{"compound": "Sr2UCuAgS5", "space_group": "Cm", "method": "DFT-r2SCAN", "net spin moment [μB per atom]": 0.20}
{"compound": "MnCo4Ni4", "system": "(100)-cut slab, about 11 Å thick (on the ordered crystal's own axes), with Pt for the outermost Ni", "method": "DFT-HSE06", "net spin moment [μB per atom]": 1.61}
{"compound": "MoO2", "system": "(111) film, about 8 Å thick", "method": "DFT-r2SCAN", "net spin moment [μB per atom]": 0.67}
{"compound": "Ag2RhAu", "space_group": "Cmmm, #65", "method": "DFT-PBEsol", "net spin moment [μB per atom]": 0.12}